GaInSe$_2$ (P6$_3$mc), two-dimensional (2D) nanosheet, 1 layer / PBE+D3(BJ) / cleaving energy: 0.30 J/m²